Simulation summary

an O vacancy with added H and OH near the interface of SiO2 on Si(001) (model 2), 0.8 Å into the Si from interface 1; TASK (remark: one site in one model; shallow levels aren't counted; a lower structure may be missing); most stable charge state over the full Si bandgap: 0.00 e